Computed values

According to HSE06 hybrid DFT, scheelite LuO4V (at 5 gigapascals) has a change in volume of -2.891 %.
According to r2SCAN meta-GGA, the cobalt platinum silicide CoPtSi4 (P4/mmm, tetragonal) (at 3 gigapascals) has a change in volume of -1.583 %.
At the HSE06+D3 level, BrC2NO (P-1, triclinic) (at 1.5 gigapascals) shows a change in volume of -15.32 %.
At the r2SCAN meta-GGA level, the gallium aluminum nitride GaAl2N3 (P6_3mc, hexagonal) (at 12 gigapascals) shows a change in volume of -5.082 %.
At the r2SCAN meta-GGA level, ordered Ge0.75Si0.25 (P-4m2, tetragonal) (at 2 gigapascals) shows a change in volume of -2.476 %.
According to r2SCAN meta-GGA, GeSSeSn (R3m, rhombohedral) (at 1.5 gigapascals) has a change in volume of -4.713 %.
According to r2SCAN meta-GGA, Al2As2GaP (P3m1, trigonal) (at 4 gigapascals) has a change in volume of -4.424 %.
At the r2SCAN meta-GGA level, ZrNb3C3 (R3m) (at 4.5 GPa) shows a change in volume of -1.937 %.
According to HSE06 hybrid DFT, CdIn2N4Si (I-42m, tetragonal) (at 10 gigapascals) has a change in volume of -5.266 %.
According to r2SCAN meta-GGA, InGa2Sb3 (I-4m2) (at 1 GPa) has a change in volume of -1.879 %.
At the r²SCAN+D3(BJ) level, MoS2Se2V (P3m1, trigonal) (at 4 gigapascals) shows a change in volume of -6.778 %.
At the r2SCAN meta-GGA level, GeS2 (I-42d, tetragonal) (at 4 gigapascals) shows a change in volume of -12.79 %.
According to HSE06 hybrid DFT, Ba2OsBiO6 (R-3) (at 3 GPa) (remark: not the ground state) has a change in volume of -2.019 %.
According to r2SCAN meta-GGA, Be2Zn3SSe4 (R3m) (at 6 GPa) has a change in volume of -6.885 %.
According to r2SCAN meta-GGA, Sr5SSe4 (I4/mmm) (at 1 GPa) has a change in volume of -2.055 %.
At the HSE06+D3 level, the zirconium chloride ZrCl4 (I-42m, tetragonal) (at 4 gigapascals) shows a change in volume of -26.85 %.
According to GGA-PBEsol, GeSeSnTe (P4mm, tetragonal) (at 3 gigapascals) has a change in volume of -5.860 %.
At the r²SCAN+D3(BJ) level, As2GeSnTe4Ti4 (I-42m, tetragonal) (at 1.5 gigapascals) shows a change in volume of -1.510 %.
At the r2SCAN meta-GGA level, CSi5 (P3m1, trigonal) (at 2 gigapascals) shows a change in volume of -1.828 %.
According to HSE06 hybrid DFT, ordered Cd0.8Hg0.2Se (R3m, rhombohedral) (at 4 gigapascals) has a change in volume of -6.563 %.
According to GGA-PBEsol, AgF6Sb (R-3, rhombohedral) (at 6 gigapascals) has a change in volume of -25.46 %.
At the r2SCAN meta-GGA level, B3N2As (I-4m2) (at 7.5 GPa) shows a change in volume of -2.732 %.
According to r2SCAN meta-GGA, the Hf-Zr-Mo-Rh compound HfZrMoRh (P4mm, tetragonal) (at 9 gigapascals) has a change in volume of -4.645 %.
According to GGA-PBEsol, the Tm-In compound Tm2In (P6_3/mmc, hexagonal) (at 3 gigapascals) has a change in volume of -6.170 %.